DFT results

compound	space group	functional	atomic volume [A^3/atom]
L12 PtCo3	-	MEAM (force field)	13
hexagonal BaPt2Si (barium platinum silicide)	P6_3/mmc, no. 194	r²SCAN	23